Calculated properties

- MgZn$_{2}$Cl$_{6}$ [C2/m]: HSE06+D3(BJ) theoretical band gap 5.95 eV
- CrB-type scandium monosilicide, uniaxial strain ∥ [010]: -3%: HISS theoretical band gap 0.00 eV; vs expt.: unstrained ScSi (Cmcm): band gap 0 eV (metallic, no gap)
- AlGaAs2O8 [I-4m2]: HSE06 hybrid DFT theoretical band gap 4.30 eV
- Sc$_{2}$FePd [P4/mmm]: HSE06 hybrid DFT theoretical band gap 0.00 eV